Computed values

BaNb4O6 (P4/mmm) / r2SCAN / superconducting T_c for a Coulomb pseudopotential of 0.10: 0.00 K / superconducting T_c for a Coulomb pseudopotential of 0.16: 0.00 K
Hg4Te3Se (Pmn21, orthorhombic) / r²SCAN+SOC (remark: The undoped crystal's own electrons and holes change the coefficient by 10 μV/K or more up to 10¹⁹ per cm³ at 300 K, up to 10²⁰ at 600 K and up to 10²⁰ at 900 K, and the second set's often at heavier doping and lower temperature too. Those values, of which some even have their sign reversed, hang on the gap, and on giving electrons and holes the same relaxation time. r2SCAN usually makes a gap too narrow. HSE06 gives these bands no gap) / thermoelectric power of the undoped crystal parallel to the a axis at room temperature: -66 μV/K / thermoelectric power of the undoped crystal parallel to the a axis at 600 K: -62 μV/K / thermoelectric power of the undoped crystal parallel to the a axis at 900 K: -59 μV/K / intrinsic S_bb(300 K): -73 μV/K / intrinsic S_bb(600 K): -67 μV/K / intrinsic S_bb(900 K): -62 μV/K
MnGaF5·2H2O (Imma) / r²SCAN+U / magnetic moment per atom: 0.0 μB/atom
C4H7KO6 (Cc, monoclinic) / r2SCAN / Kurtz–Perry effective second-harmonic generation coefficient d_KP: 0.59 pm/V / largest second-harmonic generation d coefficient for all-parallel polarisations: 1.22 pm/V / Miller's delta: 0.243 pm/V